{"formula": "dissociation of adsorbed cyclo[C(CH2CH3)(SiH3)CHCHCHCH] into cyclo[C(CH2CH3)(SiH2)CHCHCHCH]* and H* on Ni/Si-terminated NiSi(111)", "xc": "rev-vdW-DF2", "remark": "not checked against measurements", "ΔE of reaction with adsorbates at infinite separation [eV]": -0.89}
{"formula": "amorphous SiO2 surface bearing 4.1 OH groups per nm²", "case": "reaction O-H* + Ru(dmpd)2 → O-Ru(dmpd)* + Hdmpd (Ru(dmpd)2 = bis(2,4-dimethylpentadienyl)ruthenium) at a full inhibitor layer of acetic acid (bound by AcOH + OH* → C2H3O2* + H2O; 3.4 per nm²), slab cell with a surface area of 1.45 nm²", "xc": "r²SCAN+rVV10", "remark": "not checked against measurements; one patch of a glass that a learned potential made; the slab has a lower form", "ΔE_r for forming the adsorbed products from the non-interacting reactants [eV]": 0.43, "E(separated products) − E(separated reactants) [eV]": 0.50}
{"formula": "gas-phase dissociation Si(O)MeF⁺ → Si(O)Me + F⁺", "xc": "ωB97M-V//ωB97X-D3(BJ)", "remark": "not checked against measurements", "D(0 K) [eV]": 13.45}
{"formula": "Ru(0001) with no preadsorbed species", "case": "band of the C-H stretch of CH3 bonded to N (the 3rd highest in wavenumber of 5 such; one mode per cell) at the reacting site after the step Hf(NMe2)4 → Hf(NMe2)3* + NMe2*, A_cell = 1.0 nm²", "xc": "rev-vdW-DF2", "remark": "the product may have lower forms", "mean bond length ⟨r⟩ of the stretching bonds [Å]": 1.113}